Simulation summary

crystal  case  theory  remark  result
free-standing HfO2 slab (parent phase: polar orthorhombic Pca21, orientation: (001), cation layers: 6)  polar axis c, 1×2 cell, with 2 × (OH⁻ added on the positive face and H⁺ added on the negative face), doped with 1 Ca for Hf and 1 O vacancy per 52 Å² cell, dopants in the outermost cation layer at the polarization's negative face  one-shot HSE06 on r²SCAN+rVV10 orbitals and geometries  not checked against measurements; sensitive to the arrangement of H; the k-mesh can miss a band edge  ionisation energy (polarization's negative face) 7.36 eV; electron affinity (polarization's positive face) 1.99 eV; electron affinity (polarization's negative face) 1.87 eV
a free-standing (001) film of 6 cation layers cut from monoclinic (P21/c) HfO2  2×1 cell, bare, doped with 1 N for O and 1 F for O per 53 Å² cell, dopants in the outermost cation layer  r²SCAN+rVV10  not checked against measurements; the k-mesh can miss a band edge  ionisation energy (face near the dopants) 6.85 eV; ionisation energy (far face) 7.37 eV; electron affinity (face near the dopants) 2.92 eV; electron affinity (far face) 3.44 eV; theoretical band gap (counting any surface states) 3.93 eV
unsupported (-111) nanosheet comprising 6 cationic layers of m-ZrO2 (P21/c)  bare, doped with 1 La for Zr and 1 F for O per 44 Å² cell, dopants in the second cation layer  r²SCAN+rVV10  not checked against measurements; the k-mesh can miss a band edge  ionisation energy (face near the dopants) 7.03 eV; ionisation energy (far face) 6.54 eV; electron affinity (face near the dopants) 3.40 eV; electron affinity (far face) 2.90 eV; theoretical band gap (counting any surface states) 3.64 eV
free-standing Hf0.5Zr0.5O2 slab (parent phase: polar orthorhombic Pca21, orientation: (001), cation layers: 6)  polar axis c, Hf and Zr in alternate planes, 1×2 cell, with 2 × (OH⁻ added on the positive face and H⁺ added on the negative face), doped with 1 La for Hf and 1 F for O per 53 Å² cell, dopants in the middle layers  one-shot HSE06 on r²SCAN+rVV10 orbitals and geometries  not checked against measurements; includes a lasting rearrangement of the host; sensitive to the arrangement of H; the k-mesh can miss a band edge  ionisation energy (polarization's positive face) 7.55 eV; ionisation energy (polarization's negative face) 6.24 eV; electron affinity (polarization's positive face) 2.67 eV; electron affinity (polarization's negative face) 1.36 eV; theoretical band gap (counting any surface states) 4.88 eV
unsupported (10-10)-oriented slab of 4 cation layers from the P-3m1 hexagonal polymorph of La2O3  indexed on a 3.9 × 3.9 × 6.1 Å cell, 2×1 cell, with 2 H2O taken up on each face per 48 Å² cell  one-shot HSE06 on r²SCAN+rVV10 orbitals and geometries  this method missed its lab check; sensitive to the arrangement of H; the k-mesh can miss a band edge  ionisation energy (from the bulk band edge, face with the higher vacuum level) 6.29 eV; ionisation energy (from the bulk band edge, face with the lower vacuum level) 6.07 eV
a free-standing (001) film of 6 cation layers cut from polar orthorhombic (Pca21) ZrO2  polar axis c, 1×2 cell, with 2 × (OH⁻ added on the positive face and H⁺ added on the negative face), doped with 2 Sc for Zr and 1 O vacancy per 53 Å² cell, dopants in the middle layers  r²SCAN+rVV10  not checked against measurements; the doped film is only metastable; includes a lasting rearrangement of the host; sensitive to the arrangement of H; the k-mesh can miss a band edge  ionisation energy (polarization's positive face) 6.61 eV; ionisation energy (polarization's negative face) 7.07 eV; electron affinity (polarization's positive face) 2.60 eV; electron affinity (polarization's negative face) 3.06 eV; theoretical band gap (counting any surface states) 4.00 eV
unsupported 6-cation-layer slab model of the rutile (P42/mnm) TiO2 (110) surface  2×1 cell, bare, doped with 2 Ga for Ti and 1 O vacancy per 38 Å² cell, dopants in the middle layers  one-shot HSE06 on r²SCAN+rVV10 orbitals and geometries  not checked against measurements; the k-mesh can miss a band edge  ionisation energy (face with the higher vacuum level) 8.43 eV; ionisation energy (face with the lower vacuum level) 8.06 eV
unsupported (0001)-oriented slab of 6 cation layers from the P-3m1 hexagonal polymorph of La2O3  indexed on a 3.9 × 3.9 × 6.1 Å cell, 2×2 cell, bare, doped with 1 Si for La and 1 N for O per 53 Å² cell, dopants in the middle layers  r²SCAN+rVV10  not checked against measurements; the k-mesh can miss a band edge  ionisation energy (face with the higher vacuum level) 5.25 eV; ionisation energy (face with the lower vacuum level) 4.95 eV; electron affinity (face with the higher vacuum level) 1.48 eV; electron affinity (face with the lower vacuum level) 1.17 eV; theoretical band gap (counting any surface states) 3.77 eV
free-standing (211) slab of antipolar orthorhombic (Pbca) Hf0.5Zr0.5O2 with 5 cation layers  indexed on a 10.0 × 5.2 × 5.1 Å cell, Hf and Zr in alternate planes, in-plane lattice relaxed, with areas as cut, bare  r²SCAN+rVV10  the same calculation in HSE06 missed its lab check; the k-mesh can miss a band edge  ionisation energy (from the bulk band edge, face with the higher vacuum level) 7.53 eV; ionisation energy (from the bulk band edge, face with the lower vacuum level) 7.47 eV
unsupported (-111) nanosheet comprising 6 cationic layers of m-ZrO2 (P21/c)  with 2 H2O taken up on each face, doped with 2 Y for Zr and 1 O vacancy per 44 Å² cell, dopants in the middle layers  r²SCAN+rVV10  not checked against measurements; sensitive to the arrangement of H; the k-mesh can miss a band edge  ionisation energy (face with the higher vacuum level) 6.66 eV; ionisation energy (face with the lower vacuum level) 6.22 eV; electron affinity (face with the higher vacuum level) 2.78 eV; electron affinity (face with the lower vacuum level) 2.34 eV; theoretical band gap (counting any surface states) 3.88 eV
a free-standing (111) film of 6 cation layers cut from monoclinic (P21/c) ZrO2  bare, doped with 1 Sr for Zr and 1 O vacancy per 49 Å² cell, dopants in the second cation layer  r²SCAN+rVV10  not checked against measurements; includes a lasting rearrangement of the host; the k-mesh can miss a band edge  ionisation energy (face near the dopants) 6.59 eV; ionisation energy (far face) 7.11 eV; electron affinity (face near the dopants) 2.53 eV; electron affinity (far face) 3.05 eV; theoretical band gap (counting any surface states) 4.06 eV
free-standing ZrO2 slab (parent phase: polar orthorhombic Pca21, orientation: (111), cation layers: 5)  polar axis c, with 1 × (3 O replaced by 2 N) on each face per 46 Å² cell  one-shot HSE06 on r²SCAN+rVV10 orbitals and geometries  this method missed its lab check; the k-mesh can miss a band edge  ionisation energy (from the bulk band edge, polarization's positive face) 6.73 eV
unsupported (001) nanosheet comprising 6 cationic layers of m-HfO2 (P21/c)  2×1 cell, bare, doped with 1 Ba for Hf and 1 O vacancy per 53 Å² cell, dopants in the second cation layer  one-shot HSE06 on r²SCAN+rVV10 orbitals and geometries  not checked against measurements; the k-mesh can miss a band edge  ionisation energy (face near the dopants) 8.25 eV; ionisation energy (far face) 8.19 eV; electron affinity (face near the dopants) 2.84 eV; electron affinity (far face) 2.79 eV; theoretical band gap (counting any surface states) 5.41 eV
unsupported 6-cation-layer slab model of the rutile (P42/mnm) TiO2 (110) surface  2×1 cell, bare, doped with 1 Al for Ti and 1 interstitial H per 38 Å² cell, dopants in the second cation layer  one-shot HSE06 on r²SCAN+rVV10 orbitals and geometries  not checked against measurements; the k-mesh can miss a band edge  ionisation energy (face near the dopants) 8.41 eV; ionisation energy (far face) 8.32 eV
free-standing ZrO2 slab (parent phase: polar orthorhombic Pca21, orientation: (001), cation layers: 6)  polar axis c, 1×2 cell, with 2 × (OH⁻ added on the positive face and H⁺ added on the negative face), doped with 1 Nb for Zr and 1 N for O per 53 Å² cell, dopants in the outermost cation layer at the polarization's positive face  one-shot HSE06 on r²SCAN+rVV10 orbitals and geometries  not checked against measurements; includes a lasting rearrangement of the host; sensitive to the arrangement of H; the k-mesh can miss a band edge  ionisation energy (polarization's positive face) 7.38 eV; ionisation energy (polarization's negative face) 6.63 eV; electron affinity (polarization's positive face) 2.59 eV; electron affinity (polarization's negative face) 1.85 eV; theoretical band gap (counting any surface states) 4.79 eV
a free-standing (111) film of 6 cation layers cut from monoclinic (P21/c) Hf0.5Zr0.5O2  Hf and Zr in alternate planes, bare, doped with 2 Gd for Hf and 1 O vacancy per 49 Å² cell, dopants in the outermost cation layer  one-shot HSE06 on r²SCAN+rVV10 orbitals and geometries  not checked against measurements; the k-mesh can miss a band edge; 4f levels left out  ionisation energy (face near the dopants) 7.42 eV; ionisation energy (far face) 7.78 eV; electron affinity (face near the dopants) 2.07 eV; electron affinity (far face) 2.43 eV; theoretical band gap (counting any surface states) 5.35 eV